Ti4ZnGeC2 [P-6m2], N replacing C, 1/8 substitution by HSE06 -> substitution energy E_sub -1.75 eV
TaNb3C2(100) slab [Pmn21], slab thickness = 9.2 Å by vdW-DF2 (remark: doubtful: it includes the strain energy of another functional's geometry) -> surface formation energy 2.68 J m⁻²
TiPt4Pd3Si8 [Pm], Co replacing Pt (site 3 of 4), 1/8 substitution by HSE06 -> substitution energy E_sub 1.20 eV
CaZn3PS2Cl [Immm] by r2SCAN -> V/N 19.1 Å3/atom
Mg2CdZn3S6 [Cm], neutral Cd interstitial, 24-atom cell, from the pure elements by PBEsol (remark: doubtful: it relaxed to a cell whose proportions differ from the given one's by over 8%) -> ΔEf 2.92 eV
PtAu [Pmmn] by r2SCAN -> lattice parameter a 2.838 Å, cell parameter along the b axis 4.006 Å, cell parameter along the c axis 5.755 Å, density ρ 19.90 g cm⁻³, mean distance to the closest neighbouring atom 2.805 Å, average distance between Au and its 12 nearest neighbours 2.860 Å
HfZr2 [P-62m] by r2SCAN -> lattice parameter a 5.594 Å, cell parameter along the c axis 5.117 Å
W2MoVO8 [Cmmm], (010) surface, 6.8 Å film by WC (remark: doubtful) -> work function Φ 5.40 eV
BaZn2AlGe [I4mm], neutral missing Zn atom, 25-atom cell, μi = μi(pure element) by HSE06 (remark: doubtful: it includes the strain energy of another functional's geometry) -> ΔEf 1.17 eV
Hf3Zr3AuSb2(10-10) slab [P-62m], slab thickness = 13.3 Å by r2SCAN+SOC -> DOS near EF (about ±0.2 eV) 0.948 states/eV per atom
YZr4Ru5(110) slab [P4/mmm], slab thickness = 4.6 Å by BEEF-vdW (remark: doubtful: it includes the strain energy of another functional's geometry) -> surface formation energy 1.92 J m⁻²
HgGa4As4S(11-20) slab [R3m], slab thickness = 4.0 Å by PBEsol (remark: doubtful: the cells may differ in a second way, such as a distortion that only some of them made, so their differences needn't come from the stated change) -> ionization potential 5.39 eV
cabriite (Pd2CuSn), neutral H interstitial, 32-atom cell, μi = μi(pure element) by HSE06 (remark: doubtful: it includes the strain energy of another functional's geometry) -> ΔEf -0.02 eV
Ru3CoAl4 [I4/mmm] by PBEsol -> V/N 12.7 Å3/atom
Hf2GeSiO8 [C2], neutral missing Hf atom (site 1 of 2), 24-atom cell, μi = μi(pure element) by MACE-MPA-0 (machine-learned potential) -> ΔEf 16.48 eV
ScIrCoGa [F-43m], La replacing Sc, 1/8 substitution by PET-OMat-S (machine-learned potential) -> substitution energy E_sub 2.36 eV
Mg3Cd3Hg9PTe14 [Cm] by PBEsol -> calculated HOMO-LUMO gap 0.000 eV
Ga4NP2As [P-4m2], Si replacing As, 1/4 substitution by r2SCAN+D4 (remark: doubtful) -> total spin moment ms of the cell 0.333 μB, largest atomic spin magnetic moment 0.077 μB
La4CoCl5 [C2/m] by LDA (remark: doubtful: it includes the strain energy of another functional's geometry) -> ΔEf -1.76 eV per atom
WMo2Se4Te2 [Cm] by r2SCAN+D3(BJ) -> lattice parameter a 13.58 Å, cell parameter along the b axis 3.384 Å, cell parameter along the c axis 10.33 Å, density ρ 7.878 g cm⁻³, mean distance to the closest neighbouring atom 2.568 Å, cell angle beta (conventional cell) 122.7 degrees
Cu2ZnO4 [I41/amd], Cd substituting for Zn, 1 in 4 by r2SCAN (remark: not the ground state) -> substitution energy E_sub 1.19 eV
Zn5Se4Te [Imm2], neutral interstitial Zn, 30-atom cell, μi = μi(pure element) by HSE06 (remark: doubtful: it includes the strain energy of another functional's geometry) -> ΔEf 3.01 eV
Sc8Hf2Zr [P-1], (001) surface, 13.7 Å film by r2SCAN -> DOS near EF (about ±0.2 eV) 1.473 states/eV per atom
Zr5C2N3 [I4/mmm], neutral missing C atom, 50-atom cell, μi = μi(pure element) by r2SCAN -> ΔEf 1.58 eV